NbSn3S8 [P-3m1]; r2SCAN+D3(BJ); cell volume per atom 23 Å³ per atom
scandium(III) selenide [R-3c]; GW (G0W0@r2SCAN); calculated energy band gap 2.4 eV; vs measured: Sc2Se3 (Fddd): band gap = 2.13 eV
CdGa4Bi4Te [R3m]; r²SCAN; cell volume per atom 33 Å³ per atom
Ca4N2ClI [R-3m]; HSE06; calculated minimum vertical band gap 3.530 eV
K4NiP2S8 [P-1]; PBEsol; calculated energy band gap 1.2 eV
In5GaN4As2 [P1]; vdW-DF2 (remark: doubtful: it includes the strain energy of another functional's geometry); ΔE_f 0.2 eV atom⁻¹
Cu3AlNi2 [P3m1]; PBEsol; electronic density of states near the Fermi level (within about 0.2 eV) 0.701 states/eV per atom; DOS spin polarization near E_F -21.95 %; arithmetic mean of the Voigt and Reuss shear moduli 65.01 GPa; E_VRH 172.8 GPa; C11 251.2 GPa; C12 135.2 GPa
BiSeO [I4/mmm], +2% uniaxial strain along [001]; r²SCAN; lowest Γ-point phonon frequency excluding acoustic modes (imaginary reported as negative) 50.97 1/cm
ordered MgS0.8Te0.2 [I-4m2]; TM; CBM effective mass 0.31 mₑ
La4SeS3Po2 [Cm]; r²SCAN; aggregate compressional wave velocity V_P 3.714 km s⁻¹; transverse acoustic velocity v_T in polycrystalline form 1.922 km s⁻¹; θ_D from elastic constants 201.7 K
KNaZnTe2 [I-4m2]; r²SCAN; ⟨ε_∞⟩ 5.628; directionally averaged long-wavelength refractive index 2.372
GeIn4STe6 [P-3m1], at the lattice parameters of GeAs4STe6; rVV10; electronic density of states near the Fermi level (within about 0.4 eV) 0.420 states/eV per atom
GaAlPAs [R3m], -2% [0001] uniaxial strain; HSE06; lowest Γ-point phonon frequency excluding acoustic modes (imaginary reported as negative) 77.23 1/cm
K2LiI2Br [Immm]; PBEsol; K_0 15 GPa
ordered HgS0.5Se0.5 [Pmn2_1]; PBEsol; K_0 55 GPa
Sc2Se2Te [Immm]; AM05; cell volume per atom 26 Å³ per atom
Hf4Cr [I4/m]; HSE06; K_0 112 GPa
Y2NiPtC [P4/mmm]; MACE-MPA-0 (machine-learned potential); arithmetic mean of the Voigt and Reuss shear moduli 46.72 GPa; E_VRH 123.6 GPa; C11 178.7 GPa; C12 69.45 GPa; C13 69.53 GPa; C33 291.6 GPa
NbRh2Zn [Fm-3m]; HSE06; electronic density of states near the Fermi level (within about 0.2 eV) 0.540 states/eV per atom; average Fermi velocity 3.761 10⁵ m/s
CdAl2SeTe3 [P1], +3% [010] uniaxial strain; DD-RSH-CAM; calculated energy band gap 2.6 eV
L21 ScCu2In, (001) biaxial strain, ε = +2%; HSE12s (remark: without LO-TO splitting); ω_max(Γ) 237 1/cm
Cu3AsSe4 [P-43m]; LDA; electronic density of states near the Fermi level (within about 0.2 eV) 0.375 states/eV per atom; arithmetic mean of the Voigt and Reuss shear moduli 20.79 GPa; E_VRH 57.37 GPa; C11 98.90 GPa; C12 69.90 GPa; C44 26.47 GPa; vs measured: Cu3AsSe4 (I-42m): shear modulus = 25.2 GPa (298 K, ultrasound), Young's modulus = 70 GPa (298 K)
Ag2Al2S3Se [C2]; PBEsol; K_0 70 GPa
ScNbV2P2 [I4mm]; PBEsol; cell volume per atom 14 Å³ per atom